Calculated properties

monoclinic BaYAgTe<sub>3</sub> in C2/m | r2SCAN+rVV10 | electron mass (along b): 0.30 m_e | electron mass (along c): 0.31 m_e | electron mass (normal to the bc plane): 0.84 m_e
tetragonal TiFePt<sub>2</sub> in P4/mmm | r2SCAN | volume: 14.4 Å³ per atom
monoclinic C<sub>14</sub>H<sub>16</sub>CdCl<sub>4</sub>N<sub>2</sub> in P2<sub>1</sub>/c | r2SCAN+rVV10 | formation energy: -0.27 eV per atom
hexagonal Na<sub>3</sub>Eu<sub>3</sub>AlP<sub>4</sub> in P6<sub>3</sub>mc | r2SCAN | quadrupole coupling size (Eu): 162 MHz | highest NQR line (Eu): 45.1 MHz | field gradient Vzz (Al): 0.98 ×10²¹ V/m² | field gradient's asymmetry (Al): 0.00 | quadrupole coupling size (Al): 3.47 MHz | highest NQR line (Al): 1.04 MHz
tetragonal Rh<sub>2</sub>WO<sub>6</sub> in P4<sub>2</sub>/mnm | r2SCAN | elastic constant (C11): 296 GPa | elastic constant (C12): 254 GPa | elastic constant (C13): 198 GPa | elastic constant (C33): 415 GPa | elastic constant (C44): 101 GPa | elastic constant (C66): 243 GPa
Zn2Ge3O8 in C2/m | r2SCAN | shear modulus: 47.5 GPa | Young's modulus: 130 GPa | Poisson ratio: 0.37 | density: 5.88 g/cm³ | hydrostatic bulk modulus: 168 GPa | universal anisotropy index: 16 [expt.: Zn2Ge3O8 (ordered spinel, P4332): density 5.72 g/cm³ (X-ray density)]
tetragonal Y<sub>2</sub>Cu<sub>3</sub>Ag in P4mm | r2SCAN | interband ε2 (3 eV): 11 | interband ε2 (5 eV): 7.6
tetragonal Ca<sub>2</sub>Pd<sub>3</sub>CuSn<sub>4</sub> in P-4m2 | r2SCAN | width of hyperbolic range: 0.00 eV | mean interband ε2 from 800 to 2500 nm: 32